4H-SiC in P63mc, no. 186, defect pair of a chlorine substitutional on carbon and a nitrogen substitutional on carbon, 4H polytype, charge +1, spin 1/2, on the hexagonal site of C and the hexagonal site of C, about C1 symmetry, nucleus: Si with 3 C at 1.83 Å, 1 Cl at 2.43 Å and 2 Si at 2.64 Å, with the most spin by PBEsol on HSE06 geometries (remark: the isotropic part lacks core polarization) => Fermi-contact hyperfine coupling a for silicon-29 -66.6 MHz, ²⁹Si anisotropic hyperfine parameter b (with A∥ = a + 2b) -36.9 MHz